DFT results

[r2SCAN+rVV10] bilayer of SnSSe (S-Sn-Se from the bottom) with its upper layer shifted 7/12 of the cell's long diagonal from AbC CaB stacking, sites lettered from the bottom, anions in capitals, AbC AbC is at 1/3 (remark: not checked against measurements): ΔE relative to AbC AbC stacking = 19.56 meV per unit cell, interlayer spacing d (between the facing atomic planes) = 3.228 Å, out-of-plane potential difference (top minus bottom, in vacuum) = 573.4 mV
[PBEsol ΔSCF on r2SCAN+rVV10 geometries] bare monoclinic-phase HfO₂ (001) substrate, F atom (in C5HF6O2; bonded to C; F-C 1.35 Å; one of 3 alike) of reacted hexafluoroacetylacetone (enol) (split into C5HF6O2 (on Hf and O) and H (on O)), coverage 0.95 per nm² (remark: its lab check passed, but had no case like this; the surface is metastable, as it has a lower form; other products may be lower): F 1s binding energy (referenced to the vacuum level of the adsorbate-free surface, calibrated to one measured line) = 692.68 eV